Calculated properties

a collision-limit estimate on ωB97M(2)//PBE0-D3(BJ) gives the gas-phase reaction InFCl2 → InCl2 + F (remark: not checked against measurements) a log10 of an upper bound on the high-pressure rate constant in s⁻¹ (200 °C) of -31.4, a log10 of an upper bound on the high-pressure rate constant in s⁻¹ (300 °C) of -23.0 and a log10 of an upper bound on the high-pressure rate constant in s⁻¹ (400 °C) of -17.1.
a collision-limit estimate on PBE0-D3(BJ) gives the gas-phase reaction Mo(OiPr)5 → Mo(OiPr)4 + OiPr (remark: not checked against measurements; a ground state's spin is unsure) a log10 of an upper bound on the high-pressure rate constant in s⁻¹ (200 °C) of -12.3, a log10 of an upper bound on the high-pressure rate constant in s⁻¹ (300 °C) of -6.5 and a log10 of an upper bound on the high-pressure rate constant in s⁻¹ (400 °C) of -2.5.
a collision-limit estimate on r²SCAN-D4//PBE0-D3(BJ) predicts that the gas-phase reaction Nb(NtBu)Br3 → Nb(NtBu)Br2 + Br (remark: not checked against measurements) has a log10 of an upper bound on the high-pressure rate constant in s⁻¹ (200 °C) of -24.5, a log10 of an upper bound on the high-pressure rate constant in s⁻¹ (300 °C) of -17.0 and a log10 of an upper bound on the high-pressure rate constant in s⁻¹ (400 °C) of -11.8.
a collision-limit estimate on ωB97M(2)//PBE0-D3(BJ) gives the gas-phase reaction BeF2 → BeF + F (remark: not checked against measurements) a log10 of an upper bound on the high-pressure rate constant in s⁻¹ (200 °C) of -57.8, a log10 of an upper bound on the high-pressure rate constant in s⁻¹ (300 °C) of -44.7 and a log10 of an upper bound on the high-pressure rate constant in s⁻¹ (400 °C) of -35.5.
a collision-limit estimate on ωB97M(2)//PBE0-D3(BJ) gives the gas-phase reaction InH2(OMe) → InH2 + OMe (remark: not checked against measurements) a log10 of an upper bound on the high-pressure rate constant in s⁻¹ (200 °C) of -18.8, a log10 of an upper bound on the high-pressure rate constant in s⁻¹ (300 °C) of -12.5 and a log10 of an upper bound on the high-pressure rate constant in s⁻¹ (400 °C) of -8.0.
a collision-limit estimate on ωB97M-V//PBE0-D3(BJ) predicts that the gas-phase reaction YCl2Br → YCl2 + Br (remark: not checked against measurements) has a log10 of an upper bound on the high-pressure rate constant in s⁻¹ (200 °C) of -32.9, a log10 of an upper bound on the high-pressure rate constant in s⁻¹ (300 °C) of -24.3 and a log10 of an upper bound on the high-pressure rate constant in s⁻¹ (400 °C) of -18.2.
a collision-limit estimate on r²SCAN-D4//PBE0-D3(BJ) predicts that the gas-phase reaction Co(C2H4)(CO)2(NO) → Co(CO)2(NO) + C2H4 (remark: not checked against measurements; the functionals disagree widely; the program warned about an electronic state) has a log10 of an upper bound on the high-pressure rate constant in s⁻¹ (200 °C) of 3.5, a log10 of an upper bound on the high-pressure rate constant in s⁻¹ (300 °C) of 6.1 and a log10 of an upper bound on the high-pressure rate constant in s⁻¹ (400 °C) of 7.9.
a collision-limit estimate on r²SCAN-D4//PBE0-D3(BJ) gives the gas-phase reaction [GaH2(NEt2)]2 → 2 GaH2(NEt2) (remark: not checked against measurements) a log10 of an upper bound on the high-pressure rate constant in s⁻¹ (200 °C) of -0.1, a log10 of an upper bound on the high-pressure rate constant in s⁻¹ (300 °C) of 3.5 and a log10 of an upper bound on the high-pressure rate constant in s⁻¹ (400 °C) of 6.1.
a collision-limit estimate on r²SCAN-D4//PBE0-D3(BJ) gives the gas-phase reaction MoCl4(OH) → MoCl3(OH) + Cl (remark: not checked against measurements) a log10 of an upper bound on the high-pressure rate constant in s⁻¹ (200 °C) of -9.5, a log10 of an upper bound on the high-pressure rate constant in s⁻¹ (300 °C) of -4.9 and a log10 of an upper bound on the high-pressure rate constant in s⁻¹ (400 °C) of -1.6.
a collision-limit estimate on r²SCAN-D4//PBE0-D3(BJ) predicts that the gas-phase reaction WI → W + I (remark: not checked against measurements; a ground state's spin is unsure) has a log10 of an upper bound on the high-pressure rate constant in s⁻¹ (200 °C) of -16.2, a log10 of an upper bound on the high-pressure rate constant in s⁻¹ (300 °C) of -11.0 and a log10 of an upper bound on the high-pressure rate constant in s⁻¹ (400 °C) of -7.3.
a collision-limit estimate on PBE0-D3(BJ) predicts that the gas-phase reaction SbMe2(NCO) → SbMe2 + NCO (remark: not checked against measurements) has a log10 of an upper bound on the high-pressure rate constant in s⁻¹ (200 °C) of -19.3, a log10 of an upper bound on the high-pressure rate constant in s⁻¹ (300 °C) of -12.7 and a log10 of an upper bound on the high-pressure rate constant in s⁻¹ (400 °C) of -8.1.
a collision-limit estimate on CCSD(T)//PBE0-D3(BJ) gives the gas-phase reaction Fe(CO)4(N2) → Fe(CO)3(N2) + CO (remark: not checked against measurements; a ground state's spin is unsure; the program warned about an electronic state; a large T1 diagnostic) a log10 of an upper bound on the high-pressure rate constant in s⁻¹ (200 °C) of 3.9, a log10 of an upper bound on the high-pressure rate constant in s⁻¹ (300 °C) of 6.6 and a log10 of an upper bound on the high-pressure rate constant in s⁻¹ (400 °C) of 8.6.